{"compound": "GaC3NH12", "space_group": "No. 160", "method": "HSE06 with spin-orbit coupling", "difference between the minimum direct gap and the fundamental gap (HSE06+SOC) [eV]": 0.09, "HSE06-calculated overall uniaxial share of spin polarisation at the valence band edge [%]": 40, "valley splitting energy at the top of the valence band with the HSE06 hybrid functional [meV]": 0.000, "Rashba-like share of the spin pattern at the bottom of the conduction band (HSE06 hybrid functional) [%]": 0.00, "Rashba contribution to the spin texture at the valence band edge (HSE06) [%]": 85}